Simulation summary

| compound | symmetry | method | result |
|---|---|---|---|
| F4FeLi | Cmmm, no. 65 | r2SCAN+U | magnetic energy difference ΔE = E_other − EFM (lowest-energy other order) -4.9 meV per magnetic atom |
| ClLaO2Pb | I4mm, no. 107 | r2SCANh | formation energy -2.59 eV/atom |